When Rb at the Ba position (RbBa) in Ba2LaRuO6 (space group R-3) (1 in every 6 substituted) is calculated with r²SCAN (remark: not the ground state), the energy of substitution is 3.91 eV.

When Zn substituting for Ga (site 1 of 4) in In3Ga5P8 (space group Fmm2) (1 in 10) is calculated with BEEF-vdW, the energy of substitution is 0.86 eV.